First-principles data

| Formula | Symmetry | Case | Method | Remark | Energy of substitution [eV] |
|---|---|---|---|---|---|
| cubic SnMn3N | No. 221 | S atom occupying a N lattice site, 1 in 7 | PET-OMat-S (machine-learned potential) | - | 1.15 |
| SrMgPd2Ga | I-4m2 | Zn substituting for Ga, 1 in 5 | r2SCAN meta-GGA | - | 0.39 |
| orthorhombic ZnSr2Sb2 | No. 72 | Te atom occupying a Sb lattice site, 1 in 12 | GGA-PBEsol | doubtful: it relaxed to a cell whose proportions differ from the given one's by over 8% | -0.62 |
| NiCuIn3 | P3m1 | Pb substituting for In (next to 3 Cu, 6 In and 2 Ni), 1 in 18 | PET-MAD-S 1.6 (machine-learned potential) | - | 0.79 |
| α-Nb2C | No. 62 | B atom occupying a C lattice site, 1 in 8 | HSE06 hybrid DFT | - | 0.98 |
| trigonal In6Te2Se3S | No. 156 | Pb atom occupying an In lattice site (site 6 of 6), 1 in 18 | PBEsol+D3 | doubtful: it includes the strain energy of another functional's geometry | 1.13 |
| monoclinic SnSi10C | No. 6 | Al atom occupying a Si lattice site (site 10 of 10), 1 in 40 | AM05 | doubtful: it includes the strain energy of another functional's geometry | 0.96 |
| β-GaSe | - | Pd atom occupying a Ga lattice site, 1 in 16 | SevenNet-0+D3(BJ) (machine-learned potential) | doubtful | 0.95 |
| Pt2SSe | P-4m2 | O substituting for S, 1 in 8 | GGA-PBEsol | - | 0.90 |
| tetragonal CdCaK2Sb2 | No. 115 | Bi atom occupying a Cd lattice site, 1 in 4 | PET-OMat-S (machine-learned potential) | - | 0.92 |
| Sc3AsS2 | P-3m1 | Sb substituting for As, 1 in 4 | HSE06 hybrid DFT | - | 1.53 |
| Li2VF6 | P42/mnm | Pb substituting for Li, 1 in 8 | HSE06 hybrid DFT | doubtful: it includes the strain energy of another functional's geometry | 2.89 |
| rhombohedral InSe | - | Al atom occupying a Se lattice site (site 2 of 2), 1 in 14 | rVV10 | doubtful | 2.57 |
| rhombohedral ZnPd4Sc2Y | No. 166 | In atom occupying a Zn lattice site, 1 in 4 | MACE-MPA-0 (machine-learned potential) | - | -0.17 |
| Ca2PtPdSn4 | Amm2 | Ag substituting for Pd, 1 in 4 | r2SCAN meta-GGA | - | 1.42 |
| tetragonal Mo2W3Nb | No. 123 | Mn atom occupying a W lattice site (next to 8 W), 1 in 12 | SOGGA | doubtful: it includes the strain energy of another functional's geometry | 0.79 |
| tetragonal AgSbTe2 | No. 141 | Ge atom occupying a Sb lattice site, 1 in 8 | r²SCAN+rVV10 | - | 0.11 |
| monoclinic CdCu2GeS3Te | No. 8 | As atom occupying a S lattice site (site 1 of 2), 1 in 12 | vdW-DF2 | doubtful: it includes the strain energy of another functional's geometry | 1.30 |
| orthorhombic GeSi3C3Sn | No. 38 | B atom occupying a C lattice site (4-fold site), 1 in 12 | GGA-PBEsol | - | -0.22 |
| MgNiSn2 | Cmmm | Co substituting for Ni, 1 in 9 | r2SCAN meta-GGA | - | 0.60 |
| Ga2AlAs3 | C2 | Ge substituting for As (site 2 of 3), 1 in 24 | GGA-PBEsol | doubtful | 1.24 |
| tetragonal Bi2Pd4Ba | No. 136 | Cd atom occupying a Bi lattice site, 1 in 8 | MACE-MPA-0 (machine-learned potential) | - | 0.18 |
| cubic ZnNi4U | No. 216 | Lu atom occupying a U lattice site, 1 in 4 | GGA-PBEsol | - | -1.18 |
| Hf4ZrCN4 | I4mm | O substituting for N (site 1 of 4), 1 in 20 | r²SCAN+D3(BJ)-ATM | doubtful: it includes the strain energy of another functional's geometry | -1.24 |
| rhombohedral Li5HF4 | No. 166 | Pd atom occupying a Li lattice site (site 2 of 3), 1 in 20 | SevenNet-0 (machine-learned potential) | - | 1.71 |
| monoclinic FeSb4 | No. 5 | Ru atom occupying a Fe lattice site, 1 in 6 | r²SCAN+rVV10 | - | -1.10 |
| tetragonal Mo5Nb2Ta | No. 139 | Zr atom occupying a Nb lattice site, 1 in 8 | HSE06 hybrid DFT | - | 0.71 |
| hexagonal Ga3P2As | No. 186 | In atom occupying a Ga lattice site (next to 1 As and 3 P), 1 in 24 | r2SCAN meta-GGA | - | 0.40 |
| rhombohedral HfPbO3 | No. 161 | Al atom occupying a Pb lattice site, 1 in 6 | HSE06 hybrid DFT | - | -0.50 |
| La2PtPdP2 | P-6m2 | As substituting for P (next to 3 Pd), 1 in 8 | r²SCAN+SOC | doubtful: it includes the strain energy of another functional's geometry | 0.17 |
| Ti5Ge3 | P63/mcm | Co substituting for Ge, 1 in 12 | AM05 | doubtful: it includes the strain energy of another functional's geometry | 1.78 |
| Pd2Cu | I4/mmm | Zn substituting for Cu, 1 in 9 | GGA-PBEsol | - | -1.14 |